At the MACE-MPA-0+D3(BJ) (machine-learned potential) level, In3GaTe2S2 (space group P3m1) shows an E_form of -0.39 eV per atom.
At the LDA level, HfZrTa2Se8 (space group P2/m) (remark: doubtful: it includes the strain energy of another functional's geometry) shows an E_form of -1.04 eV per atom.
At the PET-OMat-S+D3(BJ) (machine-learned potential) level, CdZnSeTe (space group Pmm2) shows an E_form of -0.46 eV per atom.
At the PBE level, HfZrV2Re2 (space group Imm2) (1 + 1 superlattice) (remark: doubtful: it includes the strain energy of another functional's geometry) shows an E_form of -0.38 eV per atom.
At the PBE level, ZrNbHfCN2 (space group Pmmn) (2 + 2 superlattice) shows an E_form of -1.31 eV per atom.
At the PBEsol level, Pb4GeCSn2 (space group P-4m2) (1 + 1 superlattice) shows an E_form of 0.68 eV per atom.
According to revPBE, CdMgZn2S4 (space group P3m1) has an E_form of -0.90 eV per atom.
At the revPBE+D3(BJ) level, SnGePAs (space group Cm) shows an E_form of -0.02 eV per atom.